{"formula": "PdPtNi2", "sg": "R-3m", "xc": "r2SCAN+rVV10", "magnetic moment per atom [Bohr magnetons per atom]": 0.56}